We ran r2SCAN+rVV10 on tetragonal CrO₂ (100)/cubic Dy₂O₃ (110) (remark: this method failed a lab check: work of separation) and found that its work of separation is 1.32 J m⁻².